Simulation summary

Within HSE06, a near-interface carbon interstitial in SiO2/4H-SiC(11-20) (0.9 Å into the amorphous SiO2 from interface 1, bonded to 1 C + 1 O at charge +2, bonded to 1 O at charge -2) (remark: one site in one model; a metastable level; includes a wider rearrangement of the stack; this method missed its lab check) is found to have a thermodynamic transition level ε(+2/+1) relative to the 4H-SiC valence band maximum of 0.87 eV, an EC − ε(+2/+1) of 4H-SiC of 2.26 eV, a defect level (+2/+1) above EV of a-SiO2 of 3.26 eV and an EC − Et (+2/+1, a-SiO2) of 4.21 eV.